When the Cd$_{V}$ defect in MgV$_2$O$_5$ (Cmcm, #63) (25% Cd) is calculated with mBEEF (remark: doubtful: the moment doesn't fit the electron count, so bands are partly filled on this k-mesh), the computed widest gap near the Fermi level is 0.569 eV and the computed gap between filled and empty levels is 0.000 eV. We ran DFT-r2SCAN on Hf$_3$Zr$_2$WSi$_6$C$_{12}$ (P31m, #157) and found that its reflectance at 589 nm is 28.73 %, its refractive index at 589 nm is 3.045, its extinction coefficient at 589 nm is 0.854, its refractive index at 193 nm is 2.649 and its extinction coefficient at 193 nm is 2.211. We ran DFT-r2SCAN on the (110) surface of AuAg8 (I4/mmm) (6.1 Å film) and found that its work function is 4.24 eV. We ran DFT-HSE06 on the neutral V$_{N}$ defect in MgSc$_3$N (Pm$\bar{3}$m, #221) (35-atom cell, from the pure elements) (remark: doubtful: it includes the strain energy of another functional's geometry) and found that its defect formation energy is 4.45 eV. We ran DFT-HSE06 on Pb2SnSe2Te (P3m1) and found that its computed widest gap near the Fermi level is 0.617 eV and its computed gap between filled and empty levels is 0.617 eV. We ran DFT-r2SCAN on the V$_7$Mo$_2$ (100) surface (C2/m, #12) (9.0 Å film) and found that its work function is 3.81 eV. We ran rVV10 on the Ga$_{Sn}$ defect in Ba$_2$ZrSnO$_6$ (Fm$\bar{3}$m, #225) (1 in 4) (remark: doubtful) and found that its net spin moment of the cell is 0.330 μB and its largest spin moment on one atom is 0.027 μB. When the (100) surface of BaCu2GaS4 (I-42m) (12.7 Å film) is calculated with r2SCAN+D3(BJ)-ATM+SOC, the work function is 5.27 eV.